rev-vdW-DF2 predicts that ordered W0.5Mo0.5Te2 (space group No. 8) ((100) in-plane biaxial strain of +1%) has a volume of 26.1 A^3/atom.
DFT (r2SCAN) predicts that SnWO5 (tin tungsten oxide) (space group No. 26) (uniaxial [001] strain of +1%) has an orientationally averaged effective hole mass (harmonic average) of 4.914 m_0, a strain energy of 0.179 meV/atom and a σ_uniaxial (tensile > 0) of 0.361 GPa.
PW91 predicts that CsNa2 (space group P63/mmc) has a volume of 54.0 A^3/atom.
DFT (PBE) predicts that the Ni-Cu-In compound Ni2CuIn (space group No. 38) has an average DOS within approximately ±0.2 eV of the Fermi level of 0.463 states/eV per atom.
HSE06@PBE predicts that Na2KPS4 (space group No. 121) (at the lattice parameters of KAg2PS4) has a calculated Eg of 3.83 eV.
DFT (LDA) predicts that Ge2CO2 (space group No. 119) ((001) in-plane biaxial strain of +1%) has a calculated minimum vertical band gap of 1.401 eV.
DFT (LDA) predicts that hcp La (space group P63/mmc) (+1.6% biaxial strain in the (0001) plane) (remark: doubtful) has a strain energy of 2.164 meV/atom.
DFT (PBE) gives MgCdZn2S4 (space group P3m1) an orientationally averaged effective hole mass (harmonic average) of 0.526 m_0, a Voigt–Reuss–Hill shear modulus of 23.01 GPa, a modulus of elasticity (Hill average) of 61.25 GPa, a stiffness matrix element C11 of 91.21 GPa and a stiffness matrix element C12 of 45.51 GPa.